Simulation summary

DFT-r2SCAN gives an In atom (bonded to 5 O; 3.43 Å from the defect) at an O vacancy holding two H (charge 0; as two H on metals; the missing O was bonded to 2 Ga and 1 Zn; nearest metals Ga at 1.6 Å, Ga at 2.1 Å, Zn at 2.1 Å, Ga at 3.2 Å and In at 3.5 Å) in amorphous mixed oxide of indium, gallium and zinc in the atomic proportions 10:1:1 (remark: such values missed their lab check, which had only other elements; a learned potential made the glass; includes a lasting rearrangement of the glass) a QCC C_Q for In-115 of 315 MHz and an electric-field-gradient (EFG) asymmetry η of 0.23.
DFT-r2SCAN predicts that an In atom (with a share of the trapped electrons; neighbours O at 2.11, 2.14, 2.26 and 2.46 Å; nearest metal In at 2.83 Å; 1.69 Å from the defect) at an O vacancy with one H 4.6 Å away (charge -1; as H on metal; the missing O was bonded to 3 In and 1 Zn; the metals nearest to the vacant site are In at 1.7 Å, In at 2.3 Å, In at 2.5 Å, In at 2.5 Å and Zn at 3.5 Å) in amorphous InZnO_x (In/Zn = 1/1) (remark: such values missed their lab check, which had only other elements; a learned potential made the glass; it may ionize in a larger cell; metals trap two of the electrons, and in HSE06 such forms are almost never as stable as charge +1) has a QCC C_Q for In-115 of -147 MHz and an electric-field-gradient (EFG) asymmetry η of 0.77.
r²SCAN with semicore states gives an In atom (bonded to 6 O at 2.14 to 2.23 Å) in amorphous InGaO_x (In/Ga = 1/2) (defect-free, quenched sample 5) (remark: such values missed their lab check, which had only other elements; a learned potential made the glass) a QCC C_Q for In-115 of -143 MHz.
LAK on r²SCAN geometries predicts that an In atom (neighbours O at 2.04, 2.12, 2.12, 2.19 and 2.19 Å; nearest metal Ga at 3.17 Å; 1.83 Å from the defect) at an O vacancy (charge +2; the missing O was bonded to 2 In and 2 Zn; nearest metals In at 1.8 Å, Zn at 2.0 Å, Zn at 2.3 Å, In at 3.0 Å and Ga at 3.3 Å) in amorphous mixed oxide of indium, gallium and zinc in the atomic proportions 2:3:1 (remark: such values missed their lab check, which had only other elements; a learned potential made the glass) has a QCC C_Q for In-115 of 266 MHz and an electric-field-gradient (EFG) asymmetry η of 0.69.
LAK on r²SCAN geometries gives an In atom (bonded to 5 O; to 6 O without the defect; 2.34 Å from the defect) at an O vacancy (charge +2; the missing O was bonded to 4 In; nearest metals In at 2.3 Å, In at 2.4 Å, In at 2.6 Å, In at 2.7 Å and Ga at 3.3 Å) in amorphous mixed oxide of indium, gallium and zinc in the atomic proportions 3:2:1 (remark: such values missed their lab check, which had only other elements; a learned potential made the glass; the structure isn't a minimum in HSE06) a QCC C_Q for In-115 of 75 MHz.
LAK on r²SCAN geometries predicts that an In atom (with a share of the trapped electrons; neighbours O at 2.09, 2.15, 2.29 and 2.33 Å; nearest metal In at 2.67 Å; 3.69 Å from the defect) at interstitial H (charge -1; as a hydroxyl; nearest metals Ga at 2.4 Å, Zn at 2.4 Å, In at 2.5 Å, In at 2.8 Å and Ga at 3.3 Å) in amorphous InGaZnO4 quenched at 3 K/ps (remark: such values missed their lab check, which had only other elements; a learned potential made the glass; it may ionize in a larger cell; metals trap two of the electrons, and in HSE06 such forms are almost never as stable as charge +1; includes a lasting rearrangement of the glass) has a QCC C_Q for In-115 of 368 MHz and an electric-field-gradient (EFG) asymmetry η of 0.78.
DFT-r2SCAN gives an In atom (bonded to 6 O; 3.39 Å from the defect) at an O vacancy holding two H (charge 0; as two H on metals; the missing O was bonded to 3 In and 1 Ga; nearest metals Ga at 2.1 Å, In at 2.2 Å, In at 2.2 Å, In at 2.3 Å and In at 3.6 Å) in amorphous InGaO_x (In/Ga = 3/1) (remark: such values missed their lab check, which had only other elements; a learned potential made the glass) a QCC C_Q for In-115 of 241 MHz and an electric-field-gradient (EFG) asymmetry η of 0.54.
LAK on r²SCAN geometries gives an In atom (bonded to 6 O; 3.95 Å from the defect) at an O vacancy (charge 0; the missing O was bonded to 3 In; nearest metals In at 1.5 Å, In at 2.3 Å, In at 2.8 Å, In at 3.8 Å and In at 3.9 Å) in amorphous mixed oxide of indium, gallium and zinc in the atomic proportions 4:1:1 (remark: such values missed their lab check, which had only other elements; a learned potential made the glass; includes a lasting rearrangement of the glass) a QCC C_Q for In-115 of -95 MHz.
DFT-r2SCAN predicts that an In atom (bonded to 5 O; 3.43 Å from the defect) at two interstitial H from a split H2 (charge 0; as one H on metal and a hydroxyl; the metals nearest to either H are In at 1.8 Å, Ga at 2.6 Å, In at 2.7 Å, In at 2.7 Å and In at 2.8 Å) in amorphous In-Ga oxide (In:Ga = 2:1) (remark: such values missed their lab check, which had only other elements; a learned potential made the glass) has a QCC C_Q for In-115 of -305 MHz and an electric-field-gradient (EFG) asymmetry η of 0.82.
HSE06 on r²SCAN geometries predicts that an In atom (bonded to 6 O; 2.67 Å from the defect) at an O vacancy holding two H (charge +2; as one H on metal and a hydroxyl; the missing O was bonded to 2 Ga and 1 Zn; nearest metals Ga at 1.8 Å, Ga at 1.9 Å, Zn at 2.6 Å, Zn at 3.2 Å and Ga at 3.4 Å) in amorphous mixed oxide of indium, gallium and zinc in the atomic proportions 1:3:6 (remark: such values missed their lab check, which had only other elements; a learned potential made the glass) has a QCC C_Q for In-115 of -255 MHz.
LAK on r²SCAN geometries predicts that an In atom (with a share of the trapped electrons; neighbours O at 2.12, 2.16, 2.19, 2.34 and 2.38 Å; nearest metal In at 2.77 Å; 2.69 Å from the defect) at interstitial H (charge -1; as a hydroxyl; nearest metals Ga at 2.5 Å, In at 2.5 Å, In at 2.7 Å, In at 2.7 Å and In at 2.8 Å) in amorphous In-Ga oxide (In:Ga = 1:1) (remark: such values missed their lab check, which had only other elements; a learned potential made the glass; it may ionize in a larger cell; metals trap two of the electrons, and in HSE06 such forms are almost never as stable as charge +1; includes a lasting rearrangement of the glass) has a QCC C_Q for In-115 of -267 MHz and an electric-field-gradient (EFG) asymmetry η of 0.43.
LAK on r²SCAN geometries predicts that an In atom (bonded to 6 O; 2.91 Å from the defect) (the higher in coupling of 2 such) at interstitial H (charge +1; as a hydroxyl; nearest metals Ga at 2.4 Å, In at 2.6 Å, Ga at 2.6 Å, In at 2.9 Å and In at 2.9 Å) in amorphous mixed oxide of indium, gallium and zinc in the atomic proportions 3:1:1 (remark: such values missed their lab check, which had only other elements; a learned potential made the glass) has a QCC C_Q for In-115 of -187 MHz.
LAK on r²SCAN geometries predicts that an In atom (with a share of the trapped electrons; neighbours O at 2.09, 2.14, 2.16 and 2.54 Å; nearest metal Zn at 2.52 Å; 1.72 Å from the defect) at an O vacancy (charge 0; the missing O was bonded to 3 In and 1 Zn; nearest metals In at 1.7 Å, Zn at 1.9 Å, In at 2.5 Å, In at 2.6 Å and In at 3.2 Å) in amorphous mixed oxide of indium, gallium and zinc in the atomic proportions 2:1:3 (remark: such values missed their lab check, which had only other elements; a learned potential made the glass; includes a lasting rearrangement of the glass) has a QCC C_Q for In-115 of 396 MHz and an electric-field-gradient (EFG) asymmetry η of 0.53.
r²SCAN with semicore states predicts that an In atom (bonded to 5 O at 2.08 to 2.22 Å) in amorphous InZnO_x (In/Zn = 2/1) (defect-free, quenched sample 5) (remark: such values missed their lab check, which had only other elements; a learned potential made the glass) has a QCC C_Q for In-115 of 137 MHz.
LAK on r²SCAN geometries predicts that an In atom (bonded to 6 O; 3.93 Å from the defect) at an O vacancy holding two H (charge 0; as two H on metals; the missing O was bonded to 2 In, 1 Ga and 1 Zn; nearest metals Zn at 2.1 Å, In at 2.2 Å, Ga at 2.3 Å, In at 2.4 Å and In at 3.3 Å) in amorphous mixed oxide of indium, gallium and zinc in the atomic proportions 1:2:1 (remark: such values missed their lab check, which had only other elements; a learned potential made the glass; the sign means little, as η is near 1) has a QCC C_Q for In-115 of 225 MHz.
LAK on r²SCAN geometries gives an In atom (bonded to 6 O at 2.11 to 2.34 Å) in amorphous mixed oxide of indium, gallium and zinc in the atomic proportions 5:1:6 (defect-free, quenched sample 5) (remark: such values missed their lab check, which had only other elements; a learned potential made the glass) a QCC C_Q for In-115 of 188 MHz.
HSE06 on r²SCAN geometries gives an In atom (bonded to 6 O; 2.94 Å from the defect) at interstitial H (charge +1; as a hydroxyl; nearest metals Ga at 2.3 Å, In at 2.6 Å, Ga at 2.7 Å, In at 2.9 Å and In at 2.9 Å) in amorphous InGaO_x (In/Ga = 1/5) (remark: such values missed their lab check, which had only other elements; a learned potential made the glass) a QCC C_Q for In-115 of 359 MHz.
HSE06 on r²SCAN geometries predicts that an In atom (neighbours O at 2.05, 2.06, 2.19 and 2.45 Å; H at 1.83 Å; nearest metal In at 3.12 Å; 1.83 Å from the defect) at an O vacancy holding one H (charge +1; as H on metal; the missing O was bonded to 4 In; nearest metals In at 2.0 Å, In at 2.3 Å, In at 2.4 Å, In at 2.8 Å and In at 4.0 Å) in amorphous In2O3 (remark: such values missed their lab check, which had only other elements; a learned potential made the glass) has a QCC C_Q for In-115 of -294 MHz and an electric-field-gradient (EFG) asymmetry η of 0.42.
LAK on r²SCAN geometries predicts that an In atom (bonded to 6 O; 3.64 Å from the defect) at an O vacancy with one H 3.4 Å away (charge -1; as H on metal; the missing O was bonded to 3 In and 1 Zn; the metals nearest to the vacant site are In at 1.7 Å, Zn at 2.0 Å, Zn at 2.2 Å, Zn at 2.7 Å and Zn at 3.0 Å) in amorphous InZnO_x (In/Zn = 1/3) (remark: such values missed their lab check, which had only other elements; a learned potential made the glass; it may ionize in a larger cell; metals trap two of the electrons, and in HSE06 such forms are almost never as stable as charge +1) has a QCC C_Q for In-115 of 303 MHz.
LAK on r²SCAN geometries predicts that an In atom (bonded to 5 O; to 6 O without the defect; 3.80 Å from the defect) at interstitial H (charge -1; as a hydroxyl; nearest metals In at 2.4 Å, Ga at 2.5 Å, In at 2.8 Å, In at 2.8 Å and In at 3.2 Å) in amorphous In-Ga-Zn oxide (In:Ga:Zn = 2:1:1) (remark: such values missed their lab check, which had only other elements; a learned potential made the glass; it may ionize in a larger cell; metals trap two of the electrons, and in HSE06 such forms are almost never as stable as charge +1; includes a lasting rearrangement of the glass) has a QCC C_Q for In-115 of 233 MHz.